DFT results

Si dangling bond (backed by two Si and one O) with added Cl near the interface of La-doped HfO2/SiO2 on Si(001), 0.4 Å deep in Si, interface 4, bottom Si(001)/SiO<sub>2</sub> interface; HSE06 (remark: one site in one model; the site was built around H, so may be tight; a lower structure may be missing; not checked against measurements); ΔE<sub>pass</sub> (molecular Cl<sub>2</sub> reference, E<sub>F</sub> at Si midgap, negative if exothermic): -3.05 eV; reaction energy for passivation by HCl with release of 1/2 H<sub>2</sub> (E<sub>F</sub> at Si mid-gap, negative = exothermic): -2.07 eV
Si dangling bond (backed by three O) with added Cl near the interface of SiO2 on Si(001), 3.1 angstroms inside the SiO<sub>2</sub> (amorphous) from interface 1; HISS (remark: one site in one model; the site was built around H, so may be tight; a lower structure may be missing; not checked against measurements); ΔE<sub>pass</sub> (molecular Cl<sub>2</sub> reference, E<sub>F</sub> at Si midgap, negative if exothermic): -3.83 eV; reaction energy for passivation by HCl with release of 1/2 H<sub>2</sub> (E<sub>F</sub> at Si mid-gap, negative = exothermic): -2.81 eV
oxygen-vacancy–chlorine complex near the interface of an amorphous HfO<sub>2</sub> film on amorphous In<sub>2</sub>O<sub>3</sub>, 6.5 angstroms inside the In<sub>2</sub>O<sub>3</sub> (amorphous) from interface 1; HSE06 (remark: one site in one model; a lower structure may be missing; not checked against measurements); passivation energy with respect to molecular Cl<sub>2</sub> for E<sub>F</sub> at midgap of amorphous In<sub>2</sub>O<sub>3</sub> (exothermic < 0): -1.03 eV; ΔE<sub>pass</sub> for HCl → passivated defect + 1/2 H<sub>2</sub>, E<sub>F</sub> at midgap of a-In<sub>2</sub>O<sub>3</sub> (negative = exothermic): -0.05 eV
a Si dangling bond (backed by two N and one O) with added Cl near the interface of SiO2 on Si3N4, 0.7 Å into the amorphous Si3N4 from interface 2; HSE06 (remark: one site in one model; the site was built around H, so may be tight; a lower structure may be missing; not checked against measurements); passivation energy with respect to molecular Cl<sub>2</sub> for E<sub>F</sub> at midgap of amorphous Si<sub>3</sub>N<sub>4</sub> (exothermic < 0): -2.76 eV; ΔE<sub>pass</sub> for HCl → passivated defect + 1/2 H<sub>2</sub>, E<sub>F</sub> at midgap of a-Si<sub>3</sub>N<sub>4</sub> (negative = exothermic): -1.78 eV
an O vacancy with added 2 Cl near the interface of amorphous Al2O3 on amorphous InGaZnO4, 0.6 Å into the amorphous Al2O3 from interface 1; r2SCAN (remark: one site in one model; a lower structure may be missing; not checked against measurements); passivation energy with respect to molecular Cl<sub>2</sub> for E<sub>F</sub> at midgap of amorphous InGaZnO<sub>4</sub> (exothermic < 0): 0.08 eV; passivation energy from 2 HCl with H<sub>2</sub> as by-product, negative when exothermic, Fermi level mid-gap in amorphous InGaZnO<sub>4</sub>: 2.01 eV
O vacancy with 2 added Cl atoms near the amorphous SiO<sub>2</sub>/amorphous InGaZnO<sub>4</sub> interface, 0.8 angstroms inside the InGaZnO<sub>4</sub> (amorphous) from interface 1; HISS (remark: one site in one model; a lower structure may be missing; includes a wider rearrangement of the stack; not checked against measurements); passivation energy with respect to molecular Cl<sub>2</sub> for E<sub>F</sub> at midgap of amorphous InGaZnO<sub>4</sub> (exothermic < 0): 0.57 eV; passivation energy from 2 HCl with H<sub>2</sub> as by-product, negative when exothermic, Fermi level mid-gap in amorphous InGaZnO<sub>4</sub>: 2.61 eV
oxygen vacancy after Cl addition in the near-interface region of Al<sub>2</sub>O<sub>3</sub> (amorphous) on In<sub>2</sub>O<sub>3</sub>(001) (bixbyite), 1.9 angstroms inside the Al<sub>2</sub>O<sub>3</sub> (amorphous) from interface 1; r2SCAN (remark: one site in one model; includes a wider rearrangement of the stack; a lower structure may be missing; not checked against measurements); passivation reaction energy E<sub>r</sub> w.r.t. molecular Cl<sub>2</sub>, with the Fermi level midway between the VBM and CBM of In<sub>2</sub>O<sub>3</sub> in the bixbyite structure (negative values exothermic): 0.27 eV; passivation reaction energy (negative if exothermic) from HCl, releasing 1/2 H2 (Fermi level at mid-gap of bixbyite In2O3): 1.23 eV